First-principles data

crystal	symmetry	method	density of states within about 0.4 eV of the Fermi level [states/eV per atom]
Ag2 Ga1 Sb1 Te4	Fmm2	PBEsol	0.198
C8 Nb1 Si4 Ta1 W2	Cm	PBEsol	0.336